Simulation summary

[r²SCAN] orthorhombic MgCd2SSe2 (100) surface in Cmc2_1, d_slab = 12.6 Å: electron affinity = 4.1 eV
[HSE06] monoclinic SrTlO2Br (001) surface in P2_1/m, d_slab = 16.4 Å: electron affinity = 3.0 eV